Computed values

Al(C2H5)3* → Al(C2H5)2* + C2H5* on Al-terminated RuAl(100) with 14.9 preadsorbed Al atoms/nm², slab area 1.07 × 10⁻¹⁴ cm² per cell / harmonic transition-state theory on r2SCAN+rVV10//rev-vdW-DF2 (remark: the same calculation in rev-vdW-DF2 missed its lab check on clean surfaces' barriers; the layer is metastable; no saddle, as the path falls straight to the products; may be too fast, as any rise to the separated fragments isn't counted) / log10 of the reaction probability per incident gas molecule at 300 °C 0.0
reaction Ru(CH2CHCH2)(cod)* → Ru(CH2CHCH2)* + cod* on Ru(0001), cod: 1,5-cyclooctadiene / r2SCAN+rVV10//rev-vdW-DF2 (remark: the same calculation in rev-vdW-DF2 missed its lab check; only an estimate, as no saddle converged) / activation energy from the adsorbed reactant 1.79 eV
NbSi2 in P6222, jump of one host Si atom into a neighboring Si vacancy, 2.64 Å jump with fractional vector 0.32, 0.63, 0 / r2SCAN (remark: not checked against measurements) / forward hop barrier 0.65 eV
the gas-phase ligand exchange NbCl5 + Al(CH3)3 → Nb(CH3)Cl4 + Al(CH3)2Cl / ωB97M-V//ωB97X-D3(BJ) (remark: not checked against measurements) / relative enthalpy ΔH of the singlet TS in step 2 of 2 at 298 K (separated reactants as zero) -72.4 kJ mol⁻¹
clean CoSi2(111) surface with Si–Co–Si trilayer termination, surface Si atom (bonded to 3 Co and 2 Si, and to N of the adsorbate; level with the adsorbate-free surface's top heavy atom; one of 2 alike) beside intact adsorbed SiH2(NMe2)2, 0.91 nm⁻² coverage / PBEsol ΔSCF on r2SCAN+rVV10 geometries (remark: its lab check passed, but had no case like this; partly dissociated, with a bond stretched by over 18%) / Si 2p3/2 binding energy (referenced to the Fermi level, calibrated to one measured line) 99.63 eV / ΔE_B(Si 2p3/2) relative to the substrate line 0.05 eV
gas-phase dissociation SiH2(OMe)2 → SiH(OMe)2 + H / r2SCAN-D4//ωB97X-D3(BJ) (remark: not checked against measurements) / bond dissociation energy at 0 K 3.81 eV
transition state of the first step of aqueous silicon–nitrogen bond cleavage by HF2⁻ in the silicon nitride model compound Si(NH2)3–NHSiH3, 3 further explicit waters, etchant at 1 mol/L, associative path; at this point: Si-F forms / ωB97M-V/SMD//B3LYP-D4 / Wiberg bond index of the Si–N bond to the leaving group 0.81 / intrinsic atomic orbital partial charge on the central silicon atom 1.75 e / IAO partial charge of the leaving nitrogen atom -1.18 e / Wiberg index for the partially formed Si-F bond 0.13
gas-phase dissociative ionization e⁻ + TaPhF4 → TaF4 + Ph⁺ + 2 e⁻ / PBE0-D3(BJ)//ωB97X-D3(BJ) (remark: not checked against measurements) / thermochemical threshold at 0 K 11.69 eV
amorphous InGaZnO4 of low density (5.24 g/cm³), O atom (bonded to 3 Zn at 1.93 to 1.96 Å), defect-free, quenched sample 5 / HSE06 on r2SCAN geometries (remark: such values missed their lab check; a learned potential made the glass) / ¹⁷O quadrupolar coupling constant C_Q -3.19 MHz
clean (100) surface of TiN, C atom (bonded to H and 2 C; one of 2 alike) of intact adsorbed CoCp(CO)2, 0.86 nm⁻² coverage / r2SCAN ΔSCF on r2SCAN+rVV10 geometries (remark: its lab check passed, but had no case like this; partly dissociated, with a bond stretched by over 18%) / C 1s binding energy (referenced to the Fermi level, calibrated to one measured line) 283.96 eV
H2F3⁻ attack on a Si(OSiH3)(OH)2-OSiH3 cluster representing SiO2 with Si–O bond rupture in aqueous medium, associative attack at 1 molar etchant, with 3 more water molecules included explicitly / ωB97M-V/SMD//B3LYP-D4 (remark: this method missed its lab check) / gas-phase electronic term ΔE‡_gas of the Gibbs energy of activation at 25 °C -103.5 kJ mol⁻¹ / implicit-solvent correction to the activation free energy at 25 °C 70.5 kJ mol⁻¹ / zero-point component ΔE_ZPE of the Gibbs activation energy at 25 °C 16.3 kJ mol⁻¹ / ΔH_therm contribution to ΔG‡(25 °C) -5.0 kJ mol⁻¹ / ΔG‡ − ΔH‡ at 25 °C (entropic term, −TΔS‡) 70.1 kJ mol⁻¹
Si-doped anatase TiO2 (1 Si replacing Ti per 8 f.u.), (101) film at -2% biaxial strain, space group Cm, the ideal anatase cell's axes / PBEsol (remark: the same calculation in PBEsol on the r2SCAN+rVV10 structure missed its lab check) / aa component of the electronic dielectric tensor 6.24 / ε^∞_bb 6.46 / optical dielectric constant along the c axis 5.96
GaS monolayer on a polar single-layer α-In2Se3 substrate, 2×2 overlayer on a (√3×√3)R30° polar substrate strained to fit, octahedral side up, substrate P↓ (away from GaS) / rev-vdW-DF2 (remark: not checked against measurements) / GaS VBM with respect to the vacuum level below the polar layer -5.303 eV
2H-tungsten(IV) selenide in P63/mmc, La-on-W substitution (La_{W}) / DD-RSH-CAM / distance between La and its nearest neighbor Se in the 0 charge state 2.80 Å / La off-site displacement, q = 0 0.02 Å / distance between La and its nearest neighbor Se in the -1 charge state 2.80 Å / La off-site displacement, q = -1 0.01 Å / distance between La and its nearest neighbor Se in the -2 charge state 2.78 Å / La off-site displacement, q = -2 0.00 Å
w-ZnO:Be with Be at 8.33% of cation sites, (0001) growth plane, -3% biaxial strain, disorder represented by a single quasi-random Zn44Be4O48 supercell / r2SCAN+rVV10 (remark: not checked against measurements) / thickness-extensional coupling factor squared, k_t² 3.6 %
gaseous BiMe, name: methylbismuth / binary-encounter-Bethe (BEB) theory on Hartree-Fock orbitals with an ωB97M-V threshold (remark: not checked against measurements) / electron collisional ionisation rate coefficient in a Maxwellian plasma with kT_e = 2 eV 1.3e-15 m³/s / electron collisional ionisation rate coefficient in a Maxwellian plasma with kT_e = 3 eV 6.3e-15 m³/s / electron collisional ionisation rate coefficient in a Maxwellian plasma with kT_e = 5 eV 2.6e-14 m³/s / electron collisional ionisation rate coefficient in a Maxwellian plasma with kT_e = 10 eV 9.2e-14 m³/s
amorphous In-Ga-Zn oxide (In:Ga:Zn = 1:2:1), O atom (neighbours In at 2.05 Å (which has 5 O), In at 2.11 Å (5 O), In at 2.14 Å (4 O); 3.02 Å from the defect) at an O vacancy (charge 0; the missing O was bonded to 1 In and 2 Ga; nearest metals In at 1.6 Å, Ga at 1.7 Å, Ga at 2.9 Å, In at 3.1 Å and Zn at 3.4 Å) / LAK ΔSCF on r2SCAN geometries (remark: not checked against measurements; a learned potential made the glass; includes a lasting rearrangement of the glass) / oxygen 1s core-level binding energy minus its mean value in the film without defects -1.15 eV
[Co(C2H7NO)(H2O)4]²⁺ in aqueous solution, octahedral, quartet, ligand bound by 1 alcohol OH and 1 amine N, protonated at coordinated alcohol O; ligand, in any protonation state: ethanolamine / ωB97M-V/SMD//B3LYP-D4 with no outer waters / Co-N(amine) bond order (Wiberg) 0.23 / Wiberg bond order from Co to the ligand's alcohol OH 0.14 / minimum Co–water Wiberg bond order 0.15 / largest Co–water Wiberg bond order 0.16
aqueous species Si(C2H4NO2)(OH)4⁻, trigonal bipyramidal, singlet, ligand bound by 1 amine N; ligand, in any protonation state: glycinate / ωB97M-V/SMD//B3LYP-D4 with no outer waters / intrinsic atomic orbital (IAO) charge of the Si atom 1.86 e / intrinsic atomic orbital charge on the glycinate ligand -0.65 e / mean IAO fragment charge per hydroxido ligand -0.55 e / most positive IAO partial charge among the hydrogen atoms 0.406 e
the Σ7 (21-30)[0001] symmetric tilt grain boundary in hcp Hf / PBEsol + SOC + Landauer transport (remark: the same calculation in r2SCAN missed its lab check) / Sharvin-corrected specific resistance 2.79 fΩ m² / ⟨R⟩, average electron reflection probability 58.6 % / Landauer conductance per unit cross-sectional area 0.2096 ×10¹⁵ S/m²
EtCpH* → EtCp* + H* on the Ni(111) surface, EtCpH: 1-ethylcyclopentadiene / harmonic transition-state theory on rev-vdW-DF2 (remark: this method missed its lab check on barriers) / lg(k_fwd/s⁻¹) at 200 °C 11.4 / lg(k_fwd/s⁻¹) at 300 °C 11.8 / lg(k_fwd/s⁻¹) at 400 °C 12.0 / log10(k_rev/s⁻¹) at 300 °C, per site at unit coverages 5.2 / log10 of the reaction probability per incident gas molecule at 300 °C 0.0
Ni(CH3CH(CH3)NC(CH2)NCH(CH3)CH3)(iPr-amd) adsorbed on Ni/Si-terminated NiSi(111), iPr-amd: N,N'-diisopropylacetamidinate / rev-vdW-DF2 (remark: some starts fell apart, so it may be short-lived) / adsorbate net charge from Bader charge analysis -2.07 e / ΔΦ_ads at an area of 1.54 nm² per adsorbate -1.42 eV / ω_max of the adsorbate (harmonic) 3112 cm⁻¹
polar orthorhombic (Pca21) HfO2 with Ti on 6.25% of the cation sites, (001) film at 0% biaxial strain, one quasi-random Hf30Ti2O64 cell / LDA (remark: not checked against measurements) / a-axis length 5.170 Å / lattice parameter b 4.958 Å / unit-cell parameter c 4.982 Å
H2PO4⁻ attack on an In(OH)2(H2O)-OIn(OH)2(H2O) cluster representing In2O3 with In–O bond rupture in aqueous medium, with 3 extra explicit water molecules and 1 M etchant, route where the new group first attaches to the metal / ωB97M-V/SMD//B3LYP-D4 (remark: this method missed its lab check; includes the metal's uptake of water; the metal may hold too few waters; forms with a further bridge, which can be much lower, were left out) / Gibbs free energy of the reactant complex relative to the separated reactants at 25 °C -37.0 kJ mol⁻¹ / Gibbs energy of activation Δ‡G for TS1 measured from the isolated reactants (formation of the In-O bond, 25 °C) -29.4 kJ mol⁻¹ / relative free energy ΔG of IM1 at 25 °C (bond still intact, new ligand other than water at the metal centre, separated reactants taken as zero) -89.6 kJ mol⁻¹ / ΔG(separated reactants → TS2) for In–O bond formation with transfer of H at 25 °C -85.6 kJ mol⁻¹ / ΔG of the second intermediate vs. separated reactants (bond intact, new ligand other than H2O on the metal, 25 °C) -88.1 kJ mol⁻¹ / Gibbs free energy of TS3 (In-O bond cleavage) relative to the separated reactants at 25 °C -42.8 kJ mol⁻¹